First-principles data

ScLuSe4 (P4mm), superlattice, 1/1 stacking by GGA-PBEsol -> average volume per atom 20.4 A^3/atom
TiNbCo2Cu2 (P-3m1) by SCAN -> DOS within ~0.4 eV of E_F 0.908 states/eV per atom
Ru3WTi2Ta2 (P4mm), superlattice, 2/2 stacking by DFT-LDA (remark: doubtful: it includes the strain energy of another functional's geometry) -> ΔE_f -0.43 eV per atom
BiInTeSe (R-3m), superlattice, 2/2 stacking by GGA-PBEsol -> shear modulus (VRH average) 22.79 GPa, Young's modulus (Voigt–Reuss–Hill average) 57.69 GPa, elastic stiffness coefficient c11 74.99 GPa, elastic stiffness coefficient c12 22.98 GPa, elastic stiffness coefficient c13 31.83 GPa, elastic stiffness coefficient c33 49.70 GPa
GdAsO4 (I41/amd) by PBEsol+U -> maximum local spin moment 6.849 μB
HgHf2N (P63/mmc) by HSE12+SOC -> theoretical band gap 0.00 eV
In2Pd2ScLa (P-3m1) by GGA-PBEsol -> theoretical band gap 0.00 eV
BeCu2SiS4 (Amm2) by r²SCAN -> average volume per atom 16.6 A^3/atom